Q: What does r²SCAN give for the neutral point defect V_Al (next to 8 Al, 2 Nb and 2 W) in monoclinic NbWAl6 (C2/m) (supercell size: 24 atoms)?
A: The average DOS within approximately ±0.4 eV of the Fermi level is 0.166 states/eV per atom.

Q: What does HSEsol give for a (010)-oriented surface of monoclinic IrSiTe (P2_1/c) (film thickness 6.3 Å)?
A: The valence band maximum below the vacuum level is 5.1 eV.

Q: What does PBEsol give for a (110)-oriented surface of tetragonal ZrTa5Nb4 (P4/mmm) (film thickness 9.3 Å)?
A: The E_vac − E_F is 4.6 eV.

Q: What does r²SCAN give for a (100)-oriented surface of orthorhombic potassium monophosphide (P2_12_12_1) (film thickness 15.0 Å)?
A: The average nearest-neighbour interatomic distance is 2.710 Å, the slab thickness between the outermost nuclei is 14.28 Å and the closest atom–atom distance is 2.116 Å.

Q: What does PBEsol give for a (110)-oriented surface of tetragonal Y3ZnGa2 (P4/mmm) (film thickness 7.4 Å) (remark: doubtful: the cell's symmetry or starting geometry may have kept it from a lower structure)?
A: The E_vac − E_F is 3.7 eV.

Q: What does PBEsol give for CaPd2Au4 (I4/mmm)?
A: The elastic stiffness constant C33 is 225.0 GPa, the elastic stiffness constant C44 is 32.89 GPa, the polycrystalline Poisson's ratio ν (Hill average) is 0.365, the longitudinal sound speed in the polycrystalline material is 3.729 km/s, the polycrystalline shear wave velocity is 1.720 km/s and the elastic-constant Debye temperature T_D is 220.1 K.

Q: What does r²SCAN give for a (010)-oriented surface of monoclinic LiSbS (P2_1/m) (film thickness 6.5 Å)?
A: The E_vac − E_F is 4.4 eV.

Q: What does HSE06 give for a (111)-oriented surface of cubic Sc6In2O (Fm-3m) (film thickness 15.4 Å)?
A: The calculated band-gap energy is 0.0 eV.

Task: estimate the HSEsol result for the (100) surface of MgSbSe2I (C2/m) (6.6 Å film) (remark: doubtful: it includes the strain energy of another functional's geometry).
Answer: E_surf 0.2 J/m^2

Task: estimate the HSE06 result for Ni substituting for Nb in Nb3S4 (P63/m) (1 in 12).
Answer: average DOS within approximately ±0.4 eV of the Fermi level 0.289 states/eV per atom

Task: estimate the r²SCAN result for Ge substituting for Si in Al2SiSe (I-42d) (1 in 8).
Answer: energy of substitution -0.3 eV

Task: estimate the r2SCAN+D3(BJ) result for a free-standing 2D crystal of rhombohedral SiSbSe3 (R-3) (2 layers thick).
Answer: effective mass of electrons 0.16 m_0